hexagonal Co$_5$Si$_3$ (P6$_3$/mcm, no. 193), neutral Co-site vacancy (15-fold site), periodic cell with 32 atoms; GGA-PBEsol; average DOS within approximately ±0.4 eV of the Fermi level 0.902 states/eV per atom; electron spin polarization in an energy window around E$_F$ -37.20 %; total magnetization of the cell 9.289 μ_B; largest on-site spin moment 0.798 μ_B
monoclinic Au$_2$Ag$_3$ (C2/m, no. 12), (001) face, film 4.5 angstroms in thickness; r2SCAN+SOC; average DOS within approximately ±0.2 eV of the Fermi level 0.223 states/eV per atom
Ta2Mo4RuIr (Pmmm); optB88-vdW; calculated band gap 0.00 eV
T′-La2CuO4 (I4/mmm), Si substituting for O (6-fold site), 1 in 20; SG4 (remark: doubtful: the cell's symmetry or starting geometry may have kept it from a lower structure); average DOS within approximately ±0.4 eV of the Fermi level 0.161 states/eV per atom
hcp Co (P63/mmc); r2SCAN-L; average DOS within approximately ±0.4 eV of the Fermi level 0.870 states/eV per atom; electron spin polarization in an energy window around E$_F$ -65.98 %; largest on-site spin moment 1.657 μ_B; vs experiment: ordered moment = 1.72 μB (for Co, 0 K, neutron diffraction)
tetragonal BeCdSe$_2$ (I$\bar{4}$2d, no. 122), (110) face, film 4.0 angstroms in thickness; HSE06; conduction band minimum below the vacuum level 3.16 eV
Al2In2PAsSb2 (Amm2); WC; ΔH$_f$ -0.19 eV atom⁻¹
tetragonal La$_2$Pd$_4$AgSb$_3$ (P$\bar{4}$m2, no. 115), neutral Sb-site vacancy (5-fold site), relative to the pure elements, supercell of 30 atoms; r2SCAN+SOC (remark: doubtful: it includes the strain energy of another functional's geometry); defect formation enthalpy ΔH$_f$ 2.32 eV
tetragonal Zr$_3$Te (P4/mmm, no. 123), Se incorporated on the Te sublattice, on 1 of 8 sublattice sites; r2SCAN+SOC; average DOS within approximately ±0.4 eV of the Fermi level 0.832 states/eV per atom
monoclinic Ta$_4$CS$_5$ (C2/m, no. 12), (100) face, film 21.9 angstroms in thickness; GGA-PBEsol; calculated band gap 0.00 eV
orthorhombic LiSrBi (Pnma, no. 62), neutral Bi-site vacancy, periodic cell with 24 atoms; r²SCAN; average outward displacement of the defect's nearest neighbors 0.049 angstrom; largest host-atom relaxation distance 0.142 angstrom
cubic SrCaGe (F$\bar{4}$3m, no. 216), (110) face, film 10.4 angstroms in thickness; HSE06; conduction band minimum below the vacuum level 2.69 eV
cubic TiOsRuSi (F$\bar{4}$3m, no. 216); LDA; ΔH$_f$ -0.76 eV atom⁻¹
trigonal ordered NbWS$_{2.5}$Te$_{1.5}$ (P3m1, no. 156), vanadium incorporated on the Nb sublattice (site 2 of 2), on 1 of 6 sublattice sites; HSE06+D3(BJ); average DOS within approximately ±0.4 eV of the Fermi level 0.170 states/eV per atom; largest on-site spin moment 1.650 μ_B
Mn2CoAl3 (P4/mmm), neutral Co vacancy, 24-atom cell; GGA-PBEsol; average DOS within approximately ±0.4 eV of the Fermi level 0.557 states/eV per atom; electron spin polarization in an energy window around E$_F$ -25.64 %; total magnetization of the cell 18.04 μ_B; largest on-site spin moment 2.332 μ_B
MgCu2SiS4 (I-42m), (100) surface, 13.4 Å film; r²SCAN; E$_{vac}$ − E$_{VBM}$ 5.68 eV
monoclinic Bi$_4$Fe$_8$SO$_{17}$ (Pm, no. 6); r2SCAN+rVV10 (remark: not the ground state); calculated maximum gap around the Fermi energy 0.633 eV; calculated occupied-unoccupied gap 0.633 eV
trigonal HfSeTe (P3m1, no. 156), Br incorporated on the Se sublattice (site 1 of 4), on 1 of 16 sublattice sites; HSE06+D3(BJ); average DOS within approximately ±0.4 eV of the Fermi level 0.192 states/eV per atom
triclinic K$_3$BiO$_4$ (P$\bar{1}$, no. 2), neutral O-site vacancy (site 1 of 4), relative to the pure elements, supercell of 32 atoms; LDA (remark: doubtful: it includes the strain energy of another functional's geometry); defect formation enthalpy ΔH$_f$ 1.58 eV
mitrofanovite Pt$_3$Te$_4$, S incorporated on the Te sublattice (site 1 of 2), on 1 of 16 sublattice sites; HSE06 (remark: doubtful: it includes the strain energy of another functional's geometry); ΔE$_{sub}$ 0.51 eV
monoclinic Rh$_3$Pt$_7$ (C2/m, no. 12); r2SCAN+SOC; average DOS within approximately ±0.2 eV of the Fermi level 1.605 states/eV per atom
tetragonal VCr$_2$Rh$_5$ (I4/mmm, no. 139); SOGGA11; magnetic moment 0.18 Bohr magnetons per atom
tetragonal AgHg$_2$AlSe$_4$ (I$\bar{4}$2m, no. 121); DD-RSH-CAM; calculated maximum gap around the Fermi energy 1.153 eV; calculated occupied-unoccupied gap 1.153 eV
rhombohedral KLaS$_2$ (R$\bar{3}$m, no. 166), (11$\bar{2}$0) face, film 10.6 angstroms in thickness; r²SCAN; E$_{surf}$ 0.74 J/m²